NbTa₂ (space group Fd3̄m), on the lattice of ZrTa2 / r²SCAN (remark: doubtful) / electron-phonon coupling constant λ: 1.101 / electrons' mean free path at 300 K: 1.342 nm
YNi₂B₂C (space group I4/mmm), -1.2% biaxial strain in the (100) plane / r²SCAN / electron-phonon coupling constant λ: 0.665 / electrons' mean free path at 300 K: 3.957 nm
TiRuAuPt (space group Pmmm), on the lattice of TiRuIrPt / r²SCAN / electron-phonon coupling constant λ: 0.371 / electrons' mean free path at 300 K: 5.530 nm
MgTi₃C (space group Pm3̄m) / r²SCAN / electron-phonon coupling constant λ: 0.295 / electrons' mean free path at 300 K: 4.570 nm
YAu2Sn (space group I4/mmm) / PBEsol / electron-phonon coupling constant λ: 0.620 / electrons' mean free path at 300 K: 6.789 nm
LaCuAl (space group Imm2) / PBEsol / electron-phonon coupling constant λ: 0.508 / electrons' mean free path at 300 K: 3.320 nm
CaYGe₂ (space group Amm2), on the lattice of CaYSi2 / PBEsol / electron-phonon coupling constant λ: 0.341 / electrons' mean free path at 300 K: 6.118 nm
Nb₆TiPt (space group Pm3̄) / PBEsol (remark: doubtful) / electron-phonon coupling constant λ: 1.193 / electrons' mean free path at 300 K: 1.386 nm